First-principles data

Formula  Symmetry  System  Method  Remark  Result
orthorhombic Cs2AuSb (cesium gold antimonide)  No. 63  -  DFT (PBEsol)  -  conduction-band effective mass 0.49 m0
zinc-blende SiGe  F-43m  -3.6% uniaxial strain along [001], other dimensions held  HSE06 hybrid DFT  -  calculated minimum direct band gap 2.715 eV; strain energy 13.28 meV/atom; uniaxial normal stress (compression negative) -5.588 GPa
cubic TaPt2 intermetallic  No. 227  cell parameters taken from TaCo2  r2SCAN meta-GGA  -  average nearest-neighbour interatomic distance 2.526 Å; average Pt-site bond length (6 nearest neighbors) 2.389 Å
monoclinic HfZrSi4C6  No. 8  -  SevenNet-l3i5 (machine-learned potential)  -  cell volume per atom 12.0 Å³/atom
trigonal Hf2C (hafnium carbide)  No. 164  -  r2SCAN meta-GGA  -  incompressibility 148 GPa
hexagonal UPtSn intermetallic  No. 189  -  mBEEF  -  mean density of states in a window of roughly ±0.2 eV centred on EF 0.813 states/eV per atom; spin polarisation in the vicinity of the Fermi level 53.19 %; maximum atom-resolved spin moment 2.616 μ_B
monoclinic CaBiSe2Br  No. 12  -  MACE-MPA-0 (machine-learned potential)  -  ΔEf -1.24 eV per atom
tetragonal RuPd3Ge2Si2  No. 99  -  r2SCAN meta-GGA  -  mean density of states in a window of roughly ±0.2 eV centred on EF 0.183 states/eV per atom; spin polarisation in the vicinity of the Fermi level 16.60 %; maximum atom-resolved spin moment 0.598 μ_B
monoclinic AgNiI4 (silver nickel iodide)  No. 5  -  DFT-LDA  -  maximum atom-resolved spin moment 1.072 μ_B
hexagonal CrMo3C2N2  No. 187  -  r2SCAN meta-GGA  -  calculated band gap Eg 0.00 eV
tetragonal Zn2SiTe4  No. 121  -  HSE06 hybrid DFT  doubtful  harmonic mean of the directional hole effective masses 1.019 m0
Cu3SbSe4  I-42m  -  r2SCAN meta-GGA  -  mean density of states in a window of roughly ±0.2 eV centred on EF 0.256 states/eV per atom